DFT results

PBE0 gives aluminum-site germanium adjacent to oxygen-site fluorine in sapphire (aluminum oxide) a pairing energy for F_O⁺¹ + Ge_Al⁺¹ → (F_O-Ge_Al)⁺² (energy cost of separating the pair) of -0.63 eV and a pairing energy for F_O⁺¹ + Ge_Al⁻¹ → (F_O-Ge_Al)⁰ (energy cost of separating the pair) of 1.37 eV.

HSE06 predicts that interstitial hydrogen adjacent to a missing boron atom in cubic boron arsenide has a pairing energy for Fermi level at the valence band maximum (energy cost of separating the pair) of 1.98 eV, a pairing energy for Fermi level in the middle of the gap (energy cost of separating the pair) of 2.72 eV, a pairing energy for Fermi level at the conduction band minimum (energy cost of separating the pair) of 1.63 eV and a pairing energy for neutral defects (energy cost of separating the pair) of 2.61 eV.

r2SCAN gives a missing oxygen atom adjacent to hafnium-site magnesium in monoclinic hafnia a pairing energy for Mg_Hf⁻² + V_O⁺² → (Mg_Hf-V_O)⁰ (energy cost of separating the pair) of 1.73 eV, a pairing energy for Mg_Hf⁻² + V_O⁺¹ → (Mg_Hf-V_O)⁻¹ (energy cost of separating the pair) of 0.95 eV and a pairing energy for Mg_Hf⁻² + V_O⁰ → (Mg_Hf-V_O)⁻² (energy cost of separating the pair) of 0.01 eV.

HSE06 gives Cl on Te's site next to Cl on Te's site in ZnTe in F-43m (remark: the host may rearrange around Cl_Te–Cl_Te(-2); the host may rearrange around Cl_Te(-1)) a pairing energy for Fermi level at the conduction band minimum (energy cost of separating the pair) of 0.14 eV.

PBE0 gives Ga on Zn's site next to Hf on In's site in InGaZnO4 in P2/m (an ordered alloy) a pairing energy for Ga_Zn⁺¹ + Hf_In⁺¹ → (Ga_Zn-Hf_In)⁺² (energy cost of separating the pair) of -0.23 eV.

HSE06 gives zirconium-site gallium adjacent to zirconium-site calcium in monoclinic zirconium dioxide in P21/c (remark: the host may rearrange around Ca_Zr–Ga_Zr(0); the host may rearrange around Ca_Zr(0)) a pairing energy for Ca_Zr⁰ + Ga_Zr⁰ → (Ca_Zr-Ga_Zr)⁰ (energy cost of separating the pair) of 1.04 eV.

HSE06 gives S on N's site next to Si on B's site in BN in F-43m a pairing energy for Fermi level at the valence band maximum (energy cost of separating the pair) of -2.12 eV, a pairing energy for Fermi level in the middle of the gap (energy cost of separating the pair) of -2.12 eV, a pairing energy for Fermi level at the conduction band minimum (energy cost of separating the pair) of 0.44 eV and a pairing energy for neutral defects (energy cost of separating the pair) of 0.53 eV.

HSE06 gives a missing oxygen atom adjacent to lanthanum-site strontium in hexagonal lanthana (remark: the host may rearrange around Sr_La(+1)) a pairing energy for Fermi level at the host's own trapped hole's level (energy cost of separating the pair) of 0.03 eV.

PBE0 gives La on Hf's site next to Si on Hf's site in HfZrO4 in Pc (an ordered alloy) (remark: some electrons of La_Hf–Si_Hf(-3) may be the host's own; some electrons of Si_Hf(-2) may be the host's own) a pairing energy for La_Hf⁻¹ + Si_Hf⁻² → (La_Hf-Si_Hf)⁻³ (energy cost of separating the pair) of -0.02 eV.

PBE0 gives aluminum-site gallium adjacent to aluminum-site boron in wurtzite aluminum nitride in P63mc a pairing energy for B_Al⁺¹ + Ga_Al⁰ → (B_Al-Ga_Al)⁺¹ (energy cost of separating the pair) of 0.06 eV and a pairing energy for B_Al⁰ + Ga_Al⁰ → (B_Al-Ga_Al)⁰ (energy cost of separating the pair) of 0.07 eV.

HSE06 predicts that a fluorine self-interstitial adjacent to fluorine-site oxygen in calcium fluoride (CaF2) in Fm-3m has a pairing energy for O_F⁰ + F_i⁻¹ → (O_F-F_i)⁻¹ (energy cost of separating the pair) of 0.19 eV.

PBE0 predicts that nitrogen-site oxygen adjacent to silicon-site carbon in beta-silicon nitride in P63/m (remark: the host may rearrange around O_N(0)) has a pairing energy for C_Si⁰ + O_N⁰ → (C_Si-O_N)⁰ (energy cost of separating the pair) of 2.68 eV.